First-principles data

Cs4MgC16 (P-3m1) / r²SCAN / theoretical density: 2.52 g cm⁻³ / energy above the convex hull of competing phases: 39 meV/atom / density of states at the Fermi level: 0.33 per eV per atom
ThZrTe2 (P4/mmm) / r²SCAN+rVV10 / theoretical density: 9.41 g cm⁻³ / cohesive energy (E_coh): 5.37 eV atom⁻¹ / density of states at the Fermi level: 0.389 per eV per atom
Ti2CBr2 (P-3m1) / r²SCAN+rVV10 / theoretical density: 5.19 g cm⁻³ / energy above the convex hull of competing phases: -33 meV/atom / cohesive energy (E_coh): 5.38 eV atom⁻¹ / density of states at the Fermi level: 0.24 per eV per atom
Cs2AlBS4 (P-1) / r²SCAN+rVV10 / theoretical density: 3.22 g cm⁻³ / cohesive energy (E_coh): 4.25 eV atom⁻¹
h-LiBH4 / r²SCAN+rVV10 / theoretical density: 0.69 g cm⁻³ / cohesive energy (E_coh): 3.21 eV atom⁻¹; vs expt.: LiBH4 (Pnma): density = 660 kg/m³, or 0.66 g/cm³ (298 K)
Ba2AlH7 (C2/c) / r²SCAN+rVV10 / theoretical density: 3.71 g cm⁻³ / energy above the convex hull of competing phases: -30 meV/atom / cohesive energy (E_coh): 3.01 eV atom⁻¹
TiTa2NbB4 (Pmm2) / r²SCAN / theoretical density: 10.22 g cm⁻³ / energy above the convex hull of competing phases: -2 meV/atom / cohesive energy (E_coh): 7.37 eV atom⁻¹ / density of states at the Fermi level: 0.23 per eV per atom
beta-ZnMoO4 / r²SCAN / theoretical density: 5.72 g cm⁻³ / energy above the convex hull of competing phases: -26 meV/atom / cohesive energy (E_coh): 5.06 eV atom⁻¹; vs expt.: ZnMoO4 (P-1): density = 4.34 g/cm³
ThNiGe (F-43m) / r²SCAN / theoretical density: 9.51 g cm⁻³ / energy above the convex hull of competing phases: 56 meV/atom / cohesive energy (E_coh): 5.58 eV atom⁻¹
PbBrCl3 (P21/m) / r²SCAN+rVV10 / theoretical density: 4.62 g cm⁻³ / energy above the convex hull of competing phases: 65 meV/atom / cohesive energy (E_coh): 2.57 eV atom⁻¹
zircon-type NbBO4 / optB86b-vdW / theoretical density: 5.19 g cm⁻³ / energy above the convex hull of competing phases: -68 meV/atom; vs expt.: density = 5.27 g/cm³ (zircon type, X-ray density)
Na2ZnSnS4 (I-42m) / r²SCAN+rVV10 / theoretical density: 3.58 g cm⁻³ / energy above the convex hull of competing phases: 80 meV/atom / cohesive energy (E_coh): 3.42 eV atom⁻¹
Sr3Bi2Te2S4 (R-3m) / r²SCAN+rVV10 / theoretical density: 5.45 g cm⁻³ / energy above the convex hull of competing phases: 12 meV/atom / cohesive energy (E_coh): 4.07 eV atom⁻¹
K2TlAlTe4 (I-42m) / PBEsol / theoretical density: 5.23 g cm⁻³
Th3Ru (C2/m) / r²SCAN / theoretical density: 11.81 g cm⁻³ / energy above the convex hull of competing phases: 61 meV/atom / cohesive energy (E_coh): 6.32 eV atom⁻¹ / density of states at the Fermi level: 1.06 per eV per atom
KAsBr4 (Pnna) / r²SCAN+rVV10 / theoretical density: 3.73 g cm⁻³ / energy above the convex hull of competing phases: 40 meV/atom / cohesive energy (E_coh): 2.60 eV atom⁻¹